First-principles data

| crystal | system | functional | Si-C distance (bond to the leaving group) [Å] | Si-O distance (new bond) [Å] | angle between the new bond and the bond to the leaving group [degrees] |
|---|---|---|---|---|---|
| first intermediate in the aqueous cleavage of the Si-C bond of SiF3-CH2NH2 (a cluster model of a low-k film, as made or after a plasma) by HF | 3 further explicit waters, etchant at 1 mol/L, associative path; at this point: adduct | B3LYP-D4/C-PCM | 1.896 | 1.677 | 122 |